Formula  Space group  System  Method  Remark  Result  lab value
ZrNi2Ge3  I4/mmm  -  rVV10  -  DOS within ~0.4 eV of E_F 0.414 states/eV per atom  -
CrGeO₄  I4₁md  (110) facet, 4.4 Å thick  DFT-HSE06  -  magnetization M 0.33 μ_B/atom  -
SrCu₂B₂O₆  I4/mcm  neutral native O interstitial (Oᵢ), 44-atom supercell  DFT-r2SCAN  not the ground state  largest displacement magnitude among host-lattice atoms 1.102 angstrom  -
D022 VAl₃  I4/mmm  Al-site Sb (Sb_Al) (site 2 of 2), 1 of 27 replaced  DFT-r2SCAN  doubtful: the average over energy may be far from the value at the Fermi level itself, and can even change the other way  DOS within ~0.4 eV of E_F 0.332 states/eV per atom  -
NbIr  P2₁/m  -  SevenNet-l3i5 (machine-learned potential)  doubtful: it relaxed to a cell whose proportions differ from the given one's by over 8%  enthalpy of formation -0.53 eV per atom  -
CaCu₂Al₂  I4/mmm  neutral vacancy on the Al sublattice (V_Al) (4-fold site), 30-atom supercell, elemental reference states  DFT-HSE06  doubtful: it includes the strain energy of another functional's geometry  formation energy 1.55 eV  -
GaAlBN3  Cmc21  -  HISS  -  computed largest gap near E_F 5.940 eV; computed energy gap between occupied and unoccupied states 5.940 eV  -
cristobalite-type GeO₂  P4₁2₁2  (101) facet, 8.2 Å thick  DFT-PBEsol  -  surface formation energy 0.50 J/m²  -
Fe5Al6  Immm  (001) surface, 11.8 Å film  MEAM (force field)  -  surface formation energy 1.64 J/m²  -
RaSr₂S₃  P3̄m1  (101̄0) facet, 11.3 Å thick  DFT-r2SCAN  -  CBM depth below vacuum 2.37 eV  -
Ti₃WRu₂  P4/mmm  (110) facet, 8.7 Å thick  LDA (VWN)  -  DOS within ~0.2 eV of E_F 1.047 states/eV per atom  -
Ta₂Nb₅  C2/m  neutral antisite Nb on the Ta sublattice (Nb_Ta), 28-site supercell, μ_Nb at the Nb-rich limit  DFT-PBEsol  -  formation energy -0.01 eV  -
LaSbP2  Cm  Ba substituting for La, 25% Ba  DFT-r2SCAN  -  lattice parameter a 11.59 angstrom; cell parameter along the b axis 3.980 angstrom; lattice parameter c 4.468 angstrom; ⟨d_NN⟩ (dopant site, 9-fold coordination) 3.307 angstrom; relative change in volume per atom 3.966 %  -
Ir₅Co₉  P3m1  -  BLYP  -  DOS within ~0.4 eV of E_F 1.264 states/eV per atom; electron spin polarization in an energy window around E_F -7.48 %; maximum local spin moment 1.641 μ_B  -
alpha-TeO2  P41212  V substituting for Te, 1 in 8  DFT-r2SCAN  -  lattice parameter a 4.841 angstrom; lattice parameter c 7.633 angstrom; ⟨d_NN⟩ (dopant site, 4-fold coordination) 1.804 angstrom; relative change in volume per atom -1.296 %  -
O3-NiO₂  -  free-standing 2D crystal, 1-layer-thick film  r2SCAN+D3(BJ)  -  directional harmonic mean hole mass ⟨1/m_h*⟩⁻¹ 3.707 mₑ  -
Cs₃K₂AgSb₂  R3̄m  -  optPBE-vdW  doubtful  directional harmonic mean hole mass ⟨1/m_h*⟩⁻¹ 1.227 mₑ  -
Sn₆SiO₈  I4̄m2  Sn-site Fe (Fe_Sn), 1 of 12 replaced  r2SCAN+rVV10  -  computed largest gap near E_F 1.019 eV; computed energy gap between occupied and unoccupied states 1.019 eV  -
Ti3W5O16  P1  -  SevenNet-0 (machine-learned potential)  doubtful: it relaxed to a cell whose proportions differ from the given one's by over 8%  θ_D from elastic constants 365.0 K  -
Ba₂SnTe₃  P3̄m1  (112̄0) facet, 9.5 Å thick  r2SCAN+SOC  doubtful: it includes the strain energy of another functional's geometry  surface formation energy 0.37 J/m²  -
Pt₂Bi₃Te  P3̄  Pt-site Pb (Pb_Pt) (next to 6 Bi), 1 of 12 replaced  DFT-PBEsol  doubtful  energy of substitution 1.40 eV  -
Ba₂YO₃F  P4/nmm  (100) facet, 4.3 Å thick  HSE12s  -  CBM depth below vacuum 1.01 eV  -
Sr₄Cu₂Al₃  C2/m  (010) facet, 6.0 Å thick  DFT-PBEsol  -  DOS within ~0.2 eV of E_F 0.746 states/eV per atom  -
BaSrUNiO6  F-43m  -  DFT-PBEsol  doubtful: the cell and its end members may not have kept one structure  excess enthalpy over a mechanical mixture of Fm3̄m Ba₂UNiO₆ and Fm3̄m Sr₂UNiO₆ 3.904 meV per atom  -
Zr₂Sn₂S₇Se  Pm  neutral vacancy on the S sublattice (V_S) (site 5 of 5), 24-atom supercell, elemental reference states  optB88-vdW  doubtful: it includes the strain energy of another functional's geometry  formation energy 1.31 eV  -
Al₈N₂P₄SbAs  Amm2  -  DFT-PBEsol  -  cell volume per atom 18.4 Å³ per atom  -
Ca₃Pd₂  R3̄  Ca-site La (La_Ca) (14-fold site), 1 of 18 replaced  vdW-DF-C09  -  DOS within ~0.4 eV of E_F 0.441 states/eV per atom  -
HfZr₅P₂As₂  Cm  -  MS0  doubtful: it includes the strain energy of another functional's geometry  excess enthalpy over a mechanical mixture of Cmcm Hf₃PAs and Cmcm Zr₃PAs 4.677 meV per atom  -
Zr₂Fe₂In  P4/mbm  Zr-site W (W_Zr), 1 of 12 replaced  DFT-PBEsol  -  DOS within ~0.4 eV of E_F 0.953 states/eV per atom; electron spin polarization in an energy window around E_F -21.03 %; total magnetic moment per cell 15.03 μ_B; maximum local spin moment 1.596 μ_B  -
Ba₂Mg₃Si₄  P1̄  Si-site As (As_Si) (site 2 of 4), 1 of 16 replaced  rMS-RPBEl  -  DOS within ~0.4 eV of E_F 0.246 states/eV per atom  -
Mo₄NiCuAl₁₀  Pmmm  neutral vacancy on the Al sublattice (V_Al) (next to 6 Al, 2 Cu and 4 Mo), 32-atom supercell, elemental reference states  DFT-r2SCAN  -  formation energy 3.08 eV  -
MgTiO3  P-1  (010) surface, 9.7 Å film  r2SCAN+D3(BJ)  -  computed band gap 3.77 eV  bulk MgTiO3 (R-3): band gap 3.7 eV (298 K)